Calculated properties

| Formula | Case | Functional | Remark | Mean magnitude of the ¹¹⁵In quadrupolar coupling constant C_Q over 9 sites where that atom is In [MHz] | ¹¹⁵In C_Q magnitude (min. of 9 In sites) [MHz] | Maximum magnitude of the ¹¹⁵In quadrupolar coupling constant C_Q over 9 In sites [MHz] | Standard deviation (1σ) of the magnitude of the ¹¹⁵In quadrupolar coupling constant C_Q over 9 In sites [MHz] | Size of the quadrupole coupling C_Q of ¹¹⁵In (mean over the 4 sites where it's bonded to 4 O and 1 H) [MHz] | Size of the quadrupole coupling C_Q of ¹¹⁵In (mean over the 4 sites where it's bonded to 5 O and 1 H) [MHz] |
|---|---|---|---|---|---|---|---|---|---|
| amorphous InGaZnO4 | nearest metal to an H on metal at an O vacancy holding one H (charge +1) | r2SCAN | such values missed their lab check, which had only other elements; a learned potential made the glass; some sites aren't minima in HSE06; some sites include a lasting rearrangement of the glass | 257 | 111 | 397 | 94 | 296 | 190 |